Calculated properties

Within r2SCAN meta-GGA, RhMnTlSe₃ [R3m, rhombohedral] is found to have a magnetisation with spins free to turn of 0.00 T and a net moment per magnetic atom with spins free to turn of 0.00 μB.
RhMnKS₃ [R3̄m, rhombohedral] was studied in r2SCAN meta-GGA, where its magnetisation with spins free to turn equals 0.00 T and its net moment per magnetic atom with spins free to turn equals 0.00 μB.
Within r2SCAN meta-GGA, InFeMgS₄ [P3m1, trigonal] is found to have a magnetisation with spins free to turn of 0.00 T and a net moment per magnetic atom with spins free to turn of 0.00 μB.
MgMnTc2O6 [R3] was studied in r2SCAN+U, where its magnetisation with spins free to turn equals 0.17 T and its lead of the lowest order, collinear or not, over parallel spins equals 137 meV per magnetic atom.
Within r2SCAN+U, MnLiF₃ [R3m, rhombohedral] is found to have a magnetisation with spins free to turn of 0.00 T and a net moment per magnetic atom with spins free to turn of 0.00 μB.
Within r2SCAN+U, NdCu3FeTi3O12 [R-3] (remark: 4f moments left out) is found to have a magnetisation with spins free to turn of 0.11 T and a net moment per magnetic atom with spins free to turn of 0.50 μB.